Calculations on an O atom (bonded to 1 In, 2 Ga and 1 Zn; 2.97 Å from the defect) at an O vacancy (charge +2; the missing O was bonded to 1 In, 1 Ga and 2 Zn; nearest metals Zn at 2.0 Å, Ga at 2.1 Å, Zn at 2.1 Å, In at 2.9 Å and Zn at 3.1 Å) in InGaZnO4 (amorphous, low density, 4.75 g/cm³) with r2SCAN meta-GGA (remark: not checked against measurements; a learned potential made the glass; without the cell's charged background, about 0.2 eV higher per unit of positive charge; with the core hole its sign may differ) yield a ΔE_B(O 1s, initial state) with respect to the pristine-film O average of 0.31 eV and a change in the atom's initial-state O 1s binding energy on introducing the defect of 0.02 eV.
Calculations on an isolated neutral Pd–Re atom pair (most stable electronic state found, E = 0 for the dissociated atoms) with scalar-relativistic r2SCAN (remark: not checked against measurements) yield an interatomic potential at 0.9 Å of 401.8 eV and an interatomic potential at 1 Å of 242.0 eV.
With DFT-LDA, we obtain for perovskite-phase SrTiO3 with Ba occupying 3 of the Sr sites in 4 formula units (lowest arrangement found, (110) film at -2% biaxial strain, space group Pmm2, pseudocubic axes a ≤ b, single domain at 0 K and fixed strain) (remark: the same calculation in r2SCAN+rVV10 missed its lab check; for one orientation of the dopants; the cell is polar, so this may be a frozen ferroelectric's response; omits the quantum motion that keeps real SrTiO3 non-polar) a minimum eigenvalue of the total (electronic + ionic) dielectric tensor of 87.9, a middle principal value of the diagonalised static permittivity tensor of 101 and a static dielectric constant ε_s (largest principal component) of 113.
With r2SCAN ΔSCF on r2SCAN+rVV10 geometries, we obtain for an N atom (in C9H24HfN3; bonded to 2 C and Hf; one of 3 alike) of the adsorbed product of the step O-H* + Hf(NEtMe)4 → O-Hf(NEtMe)3* + HNEtMe on Ge(100)-2×1 surface saturated with H–Ge–Ge–OH dimers, all oriented the same way within a row (adsorbed at an areal density of 0.78/nm²) (remark: not checked against measurements; the product may have lower forms) a N 1s core-electron binding energy (CEBE) relative to that of N with 2 C and one Hf as bonded neighbors in the free TEMAH molecule of -0.48 eV, a nitrogen 1s chemical shift (initial-state part only) vs. N bonded to 2 C and Hf in gas-phase tetrakis(ethylmethylamino)hafnium of 0.57 eV and a screening contribution to the N 1s binding energy shift with respect to N bound to 2 C and Hf in gaseous TEMAH of -1.05 eV.